PET-OMat-S (machine-learned potential) predicts that CuSrSi in No. 194 has a formation enthalpy of -0.33 eV per atom. vdW-DF gives CuIrC4 in No. 65 a density of states within about 0.2 eV of the Fermi energy of 0.553 states/eV per atom. HSE06 predicts that Cs4Au2PBi in No. 38 has an optical absorption threshold at 10 per micron of 2.117 eV, a reflectivity at 589 nm of 29.61 %, a n(589 nm) of 3.323, a k (589 nm) of 0.443, a n(193 nm) of 1.136 and a k (193 nm) of 1.142. rVV10 gives C12H11Cl3CoN6 in No. 2 (under an applied pressure of 3 GPa) a magnetic moment per atom of 0.09 μB/atom. PBEsol predicts that Pt5Cr in No. 6 has a density of states within about 0.4 eV of the Fermi energy of 1.263 states/eV per atom and a largest single-site spin moment (m_max) of 2.455 Bohr magnetons. r2SCAN predicts that NiCo2Ta in No. 119 (shear strain of +3% between the [100] and [001] directions) has a mean nearest-neighbour distance of 2.540 Å, a minimum first-shell distance around Ta of 2.545 Å and a distance from tantalum to the furthest atom in its first coordination sphere of 2.617 Å. r2SCAN gives Hg3CdS4 in No. 215 ((110) biaxial strain, ε = +1.5%) a ρ_calc of 6.638 g cm⁻³, a mean nearest-neighbour distance of 2.568 Å, a minimum first-shell distance around Hg of 2.578 Å, a distance from mercury to the furthest atom in its first coordination sphere of 2.589 Å and an out-of-plane strain normal to (110) of -1.587 %. r2SCAN gives Al2Cu2SiGeSe8 in No. 5 (remark: doubtful) a hole eff. mass (directional harmonic avg.) of 0.685 m_0.